Calculated properties

1. GaAlBAs3 (space group C2221): r²SCAN (remark: doubtful: it includes the strain energy of another functional's geometry) formation enthalpy -0.29 eV per atom
2. MnFePtNi (space group Pmmm), +2.4% uniaxial strain along [100]: PBE unit-cell parameter a 3.747 Å, lattice parameter b 3.731 Å, c lattice constant 3.761 Å, density 11.52 g/cc, average distance from each atom to its closest neighbor 2.644 Å, minimum first-shell coordination distance d_min of Mn 2.644 Å
3. Au2AgSn2 (space group P3m1), constrained to the Pd2AgSn2 lattice: PBE density of electronic states g(E) within roughly 0.2 eV on either side of the Fermi level 0.391 states/eV per atom
4. AuGaOS (space group P3m1): PBE density of electronic states g(E) within roughly 0.2 eV on either side of the Fermi level 0.483 states/eV per atom, average v_F 2.411 10⁵ m/s
5. cubic caesium antimonide: PBE harmonic mean of the directional hole effective masses 0.652 m0
6. VNbSe4 (space group P-6m2): PBE+D3(BJ) average volume per atom 20.2 Å^3/atom
7. WVS2Se2 (space group P3m1): r2SCAN+rVV10 density of electronic states g(E) within roughly 0.2 eV on either side of the Fermi level 0.115 states/eV per atom, degree of spin polarisation around E_F -54.59 %, maximum local spin moment 1.004 Bohr magnetons
8. Sc5InN6 (space group C2/m), (001) biaxial strain, ε = +0.5%: PBE longest In bond length in the first coordination shell 2.341 Å, strain perpendicular to the (001) plane -0.330 %
9. In2NAs (space group P3m1): PBEsol density 6.218 g/cc, average distance from each atom to its closest neighbor 2.290 Å, unit-cell parameter a 3.864 Å, c lattice constant 6.578 Å, average first-shell bond length around the In site 2.262 Å
10. Cs2SnBr6 (cesium tin(IV) bromide) (space group Fm-3m), constrained to the Cs2SnCl6 lattice: PBEsol theoretical electronic band gap 0.92 eV
11. zinc-blende tin monocarbide (space group F-43m): LDA CBM effective mass 0.09 m0
12. Li3CuF6 (space group R-3): HSE06 maximum local spin moment 1.200 Bohr magnetons